DFT results

## hydroxylated α-quartz SiO2(0001) (9.7 geminal silanols/nm²), etch step (*O)2SiCl2 + HCl(g) → (*O)SiCl3 + *OH (HCl breaking the Si-O back bond), in-plane cell area of 1.44 nm²
r2SCAN+rVV10 results
position of the slab's highest filled level prior to reaction, with the vacuum level set to zero: -8.15 eV
vacuum-aligned LUMO level of the starting slab: -1.89 eV
change Δp in the outward component of the cell's electric dipole moment from the starting surface to the final state with products adsorbed: -0.08 e Å